Simulation summary

Within DFT-r2SCAN, an O atom (bonded to 3 In and 1 Ga; 3.26 Å from the defect) at an O vacancy (charge 0; the missing O was bonded to 2 In and 1 Ga; nearest metals In at 1.3 Å, In at 1.9 Å, Ga at 2.6 Å, Zn at 3.1 Å and In at 3.9 Å) in a-InGaZnO (In:Ga:Zn = 4:1:1) (remark: not checked against measurements; a learned potential made the glass; with the core hole its sign may differ) is found to have an initial-state O 1s binding-energy shift (relative to its element's mean in the defect-free film) of 0.51 eV and an initial-state O 1s binding-energy shift (relative to the same atom without the defect) of -0.10 eV.